With r2SCAN+rVV10, we obtain for I4/mmm NbPd3(112) on P21/m HfS3(001) (remark: this method failed a lab check: work of separation) a work of separation (WoS) of 1.57 J/m².
Calculations on In0.625Al0.375As0.5625P0.4375/In0.5625Ga0.4375As on InP(001) with HSE06 + spin-orbit coupling yield an E_c(second layer) - E_c(first layer) of -0.556 eV, an E_v(first layer) - E_v(second layer) of -0.353 eV, a calculated bandgap of the first layer of 1.510 eV and a calculated bandgap of the second layer of 0.601 eV.
Calculations on Ti2Ga/gallium nitride (10-10) with r2SCAN with HSE06 band edges (remark: this method failed its lab check) yield a φ_Bn of 0.65 eV and a φ_Bp of 2.50 eV.
With r2SCAN+rVV10 with HSE06 band edges, we obtain for trigonal lanthanum oxide (01-11) with an orthorhombic ditungsten carbide (101) overlayer (remark: this method failed a lab check: a barrier's change between two metals on one substrate) a φ_Bn of 1.50 eV and a φ_Bp of 3.77 eV.
Calculations on tetragonal titanium hydride (101) grown on cubic lithium chloride (100) with r2SCAN+rVV10 (remark: this method failed a lab check: work of separation) yield a work of separation (WoS) of 0.25 J/m².
With r2SCAN+rVV10, we obtain for Fm-3m TiC(100) on I4/m Ba2CaWO6(110) a shortest interatomic distance across the interface of 2.08 Å and a potential step due to the interface dipole of 1.01 eV.
With r2SCAN with HSE06 band edges, we obtain for the amorphous hafnium silicate–crystalline Zn3Ir interface (remark: a learned potential made the glass; doubtful) a φ_Bp of 4.363 eV.
Calculations on F-43m AlAs(110) on Fd-3m La2Zr2O7(110) with r2SCAN+rVV10 yield a work of separation (WoS) of 1.10 J/m², a shortest interatomic distance across the interface of 1.78 Å and a potential step due to the interface dipole of 1.78 eV.
Calculations on the amorphous hafnium oxide–crystalline TiZr interface with r2SCAN with HSE06 band edges (remark: a learned potential made the glass; doubtful) yield a φ_Bp of 4.404 eV.
With r2SCAN+rVV10, we obtain for ferroelectric orthorhombic hafnium oxide (110) grown on orthorhombic barium titanate (010) a work of separation (WoS) of 1.83 J/m², a shortest interatomic distance across the interface of 1.95 Å and a potential step due to the interface dipole of -0.57 eV.
Calculations on a HfSSe/molybdenum ditelluride heterobilayer with r2SCAN+rVV10 yield a binding energy per unit area of 15.67 meV/Å^2, a vertical distance between the layers of 3.662 Å and an interface dipole barrier of 0.134 eV.
With r2SCAN with hybrid band edges, we obtain for the interface between amorphous Al0.9Si0.1O1.55 and 4H-SiC (remark: a learned potential made the glass; this method failed a lab check: barrier for electrons) a conduction band offset (insulator relative to the semiconductor) of 1.219 eV.